First-principles data

We ran DFT (r2SCAN) on CuSc₂ in Pnma, No. 62 and found that its density of electronic states at εF is 0.64 per eV per atom. When Ta₂InS₆ in P-3m1, No. 164 is calculated with DFT (r2SCAN), the density of electronic states at εF is 0.27 per eV per atom. We ran r2SCAN+rVV10 on AgSn2Se4 in Fd-3m and found that its density of electronic states at εF is 0.44 per eV per atom. We ran DFT (r2SCAN) on ZnVTi in P2₁/m, No. 11 and found that its density of electronic states at εF is 0.45 per eV per atom. We ran r2SCAN+U on Ge₂W₉O₂₇ in Cm, No. 8 and found that its density of electronic states at εF is 0.12 per eV per atom. We ran r2SCAN+rVV10 on PtY₈As₃Te₄ in R-3m, No. 166 and found that its density of electronic states at εF is 0.39 per eV per atom. When Nb₂Se₃S in P3m1, No. 156 is calculated with r2SCAN+rVV10, the density of electronic states at εF is 0.40 per eV per atom. When La2TiIr3P4 in P-4m2 is calculated with DFT (r2SCAN), the density of electronic states at εF is 0.25 per eV per atom. When In₂Ag₂Ba in C2/c, No. 15 is calculated with DFT (r2SCAN), the density of electronic states at εF is 0.55 per eV per atom. When GaZnPt₆ in P4/mmm, No. 123 is calculated with DFT (r2SCAN), the density of electronic states at εF is 0.75 per eV per atom. When RhIrAl2 in Fm-3m is calculated with DFT (r2SCAN), the density of electronic states at εF is 0.29 per eV per atom. We ran DFT (r2SCAN) on Pd2GeAs in Pmc21 and found that its density of electronic states at εF is 0.43 per eV per atom.